DFT results

pristine copper (111) substrate, Pt atom (in C8H13Pt; bonded to 7 C, and to 3 Cu of the surface) of the adsorbed product of the step Pt(MeCp)Me3 → Pt(MeCp)Me2* + Me*, coverage 1.14 per nm² by r²SCAN ΔSCF on r²SCAN+rVV10 geometries (remark: not checked against measurements; the product may have lower forms; less sure for a transition metal in a compound) → core-level Pt 4f7/2 binding-energy shift (relative to Pt bonded to 8 C in gaseous Pt(MeCp)Me3, after adding the adsorbate-free surface's work function) -1.48 eV, initial-state part of the Pt 4f7/2 shift (relative to Pt bonded to 8 C in gaseous Pt(MeCp)Me3, after adding the adsorbate-free surface's work function) 1.20 eV, final-state (screening) part of the Pt 4f7/2 shift (relative to Pt bonded to 8 C in gaseous Pt(MeCp)Me3, after adding the adsorbate-free surface's work function) -2.68 eV